Simulation summary

Compound	Space group	System	Functional	Mean atomic volume [Å³ per atom]
HfZr$_{3}$O$_{8}$	C222, No. 21	-	MACE-MPA-0 (machine-learned potential)	14.8
HgGaTe$_{2}$	I4/mcm, No. 140	-	optB86b-vdW	28.1
FrKNaBi	P-3m1, No. 164	-	DFT-HSE06	46.0
Ta$_{7}$W	Cmmm, No. 65	+2% uniaxial strain parallel to [100]	DFT-PBEsol	17.5
Hf2ZrGeO8	Cmmm	-	SevenNet-l3i5 (machine-learned potential)	12.1
Pb$_{4}$H$_{6}$Cl$_{10}$Si$_{4}$	P-1, No. 2	-	rVV10	25.2
Na$_{6}$H$_{4}$ClF	C2/m, No. 12	-	DFT-PBEsol	15.2
Pb$_{6}$IrO	P-31m, No. 162	-	DFT-HSE06	26.5